Q: What does DD-r2SCAN give for Sb_Al in α-alumina (M_tot = 0 μ_B at q = 0, M_tot = 1 μ_B at q = -1) (remark: such values missed their lab check)?
A: The E(q = 0, Req of q = -1) − E(q = 0, Req of q = 0) is 1.87 eV, the Huang–Rhys factor on the q = 0 potential energy surface, starting from the q = -1 structure is 53, the effective mode energy in charge state 0, one-dimensional 0/-1 configuration coordinate is 30 meV, the E(q = -1, Req of q = 0) − E(q = -1, Req of q = -1) is 2.26 eV, the Huang–Rhys factor on the q = -1 potential energy surface, starting from the q = 0 structure is 74 and the effective mode energy in charge state -1, one-dimensional 0/-1 configuration coordinate is 27 meV.

Task: estimate the r2SCAN+rVV10 result for ferroelectric orthorhombic (Pca2_1) HfO2 with 3.12% uncompensated oxygen vacancies (per O site) (polar–spacer layer exchange pathway, uniform ferroelectric switching in a Hf32O62 supercell at zero stress) (remark: not checked against measurements).
Answer: total energy change on polarization reversal with the dopant configuration frozen 14.8 meV per formula unit and Ps along c (ΔP/2) 54.7 μC/cm²

Q: What does PBEsol ΔSCF on r2SCAN+rVV10 geometries give for an O atom (in Cl3HMoO; bonded to H and Mo; accepting an H bond from O, donating an H bond to O) of the adsorbed product of the step O-MoCl4* + H2O → O-MoCl3(OH)* + HCl (earlier: MoCl5 binds at O-H and loses Cl as HCl) on silanol-terminated SiO2 (α-cristobalite, (101) face) with 4.9 single ≡Si–OH sites per nm² (adsorbate coverage of 0.61 per nm²) (remark: not checked against measurements; the product may have lower forms)?
A: The ΔBE(O 1s) vs. gas-phase H2O (reference O bonded to 2 H) is -2.12 eV.

Task: estimate the r2SCAN+rVV10 result for the band of the C-H stretch of CH3 bonded to N (the 2nd highest in wavenumber of 3 such; one mode per cell) at the reacting site after the step Hf(NEtMe)4 → Hf(NEtMe)3* + NEtMe* on bare beta-Si3N4 (0001) (cell area 1.5 nm²) (remark: such values missed their lab check in r2SCAN+rVV10; the product may have lower forms).
Answer: harmonic vibrational wavenumber ν̃ 2955 cm^-1, anharmonic vibrational frequency in the Morse approximation 2824 cm^-1 and harmonic frequency with H replaced by D 2172 cm^-1

Task: estimate the r2SCAN on r2SCAN+rVV10 geometries result for a surface Zn atom (bonded to 2 O, and to C of the adsorbate; 2.9 Å below the adsorbate-free surface's top heavy atom) beside intact adsorbed hexafluorobutadiene on bare amorphous InGaZnO4 (coverage 0.86 per nm²) (remark: one small patch, and a learned potential made the glass; a bond of the surface opens).
Answer: Bader charge on Zn in the ground state 1.11 e and net Bader charge of the core-ionized zinc atom, core-hole charge included 1.67 e

Q: What does ωB97M-V/SMD//B3LYP-D4 with no outer waters give for the aqueous ligand substitution [MoOF(OH)2(H2O)2] + HF → [MoOF2(OH)(H2O)2] + H2O (remark: not checked against measurements, and ωB97M-V/SMD's mean absolute error on binding constants is 8.1 log units; a structure keeps a stray imaginary mode)?
A: The logarithm of the equilibrium constant (log_10 K) at 25 °C is 5.7 and the standard free energy of reaction (ΔG°_r, 25 °C) is -32.7 kJ/mol.

Q: What does RPBE//rev-vdW-DF2 give for CH3 adsorbed on the (0001) face of ruthenium with an existing adlayer of 1.3 EtCp/nm² (surface cell area 1.59 nm²) (remark: the same calculation in rev-vdW-DF2 missed its lab check on clean surfaces; the clean surface's cell may differ in width)?
A: The adsorption energy penalty vs. the clean surface (positive = weaker binding) is 0.14 eV.

Q: What does PBEsol on r2SCAN+rVV10 geometries give for a substrate-free HfO2 film 4 cation layers thick, cut parallel to the (110) plane of the non-polar Pbcn crystal (indices in the a, b, c = 4.9, 5.7, 5.2 Å setting, adsorbate-free) (remark: not checked against measurements)?
A: The surface formation energy (mean of both faces) is 1.5 J/m², the E_rel (reference: bulk monoclinic P21/c) is 582.0 meV per cation, the bulk energy of the parent phase with respect to monoclinic P21/c bulk is 133.1 meV per cation and the magnitude of the vacuum-level offset between the two faces is 0.00 eV.

Q: What does optB88-vdW//rev-vdW-DF2 give for the reaction AlI* → Al* + I* on Al/Ni-terminated NiAl(110) precovered with 3.2 I per nm² (surface cell area 0.94 nm²) (remark: the same calculation in rev-vdW-DF2 missed its lab check on clean surfaces' barriers; the barrier may be too high, as the path starts above the reactants' lowest state; an earlier saddle may be higher)?
A: The intrinsic activation energy of the surface step, from the adsorbed reactant is 1.28 eV, the activation barrier for the back reaction starting from separately adsorbed products is 0.67 eV and the difference in gas-referenced transition-state energy between the covered and clean surfaces (covered − clean) is 0.39 eV.

Task: estimate the PBEsol result for randomly distributed C interstitials in Ta (tantalum) [Im-3m] (6.0 defects per 100 lattice sites).
Answer: minimum C–C nearest-neighbor distance 2.97 Å, minimum C–Ta nearest-neighbor distance 1.96 Å and minimum Ta–Ta nearest-neighbor distance 2.57 Å

Task: estimate the vdW-DF2 result for MoO2Cl2 adsorbate on a clean RuAl(110) substrate (coverage 1.00 per nm², reacted: split into MoOCl2 (on Al and Ru) and O (on Al and Ru), 1 Mo-O bond opened) (remark: the same calculation in r2SCAN+rVV10 missed its lab check; other products may be lower).
Answer: energy of reactive adsorption from the gas phase, negative for exothermic adsorption -2.15 eV

Q: What does r2SCAN+rVV10 give for a 4-atom Ag cluster on Mo(110) (lowest form found, unreacted with the surface) (remark: this method missed its lab check)?
A: The Eb = [n E_adatom/slab − E_cluster/slab − (n − 1) E_slab]/n is 0.15 eV, the binding energy of one atom to the rest of the adsorbed cluster, relative to an isolated adatom (positive if bound) is 0.26 eV, the formation energy per metal atom (reference: bulk metal) is -0.05 eV, the average energy per atom needed to remove all atoms of the cluster from the surface to vacuum as free atoms is 3.22 eV and the energy to split into supported clusters of 2 and 2 atoms is 0.35 eV.

Task: estimate the HSE06 + one-dimensional multiphonon theory result for Sc_i in c-silicon (M_tot = 0 μ_B at q = +3, M_tot = 1 μ_B at q = +2) (remark: other routes probably dominate; such values missed their lab check badly, and real capture can be far faster).
Answer: direct multiphonon-emission cross section for valence-band hole capture at room temperature, q = +2 4.2e-20 cm², direct multiphonon-emission cross section for valence-band hole capture at 150 K, q = +2 6.7e-21 cm², direct multiphonon-emission cross section for valence-band hole capture at 450 K, q = +2 9.2e-20 cm², hole capture coefficient Cp at room temperature by direct multiphonon capture, initial charge state +2 6.6e-13 cm³/s and apparent activation energy Eσ for hole capture at charge +2, from the cross-section near 300 K 0.06 eV

Q: What does r2SCAN+rVV10 give for the ligand transfer O* + Htfac → O-H* + tfac* (tfac = trifluoroacetylacetonate), which hands tfac to a top Mo atom (originally bonded to 6 O) on bare alpha-MoO3(010) (1.29 nm² surface cell) (remark: not checked against measurements; the slab may be too thin)?
A: The E_ads of the reactant prior to reaction (more negative = stronger binding) is -0.42 eV and the reaction energy relative to the separated reactants is 0.13 eV.

Q: What does a collision-limit estimate on r2SCAN-D4//PBE0-D3(BJ) give for the gas-phase reaction TiCl3(hmds) → TiCl3 + hmds (hmds: bis(trimethylsilyl)amido) (remark: not checked against measurements)?
A: The log10 of an upper bound on the high-pressure rate constant in s⁻¹ at 200 °C is -19.5, the log10 of an upper bound on the high-pressure rate constant in s⁻¹ at 300 °C is -12.5 and the log10 of an upper bound on the high-pressure rate constant in s⁻¹ at 400 °C is -7.6.

Task: estimate the PBE0-D3(BJ) result for the gas-phase reaction Ga(OEt)3 + HF → GaF(OEt)2 + EtOH (remark: not checked against measurements).
Answer: reaction enthalpy at 298 K -23.8 kJ/mol and reaction entropy at 298 K and 1 bar 37 J/(mol K)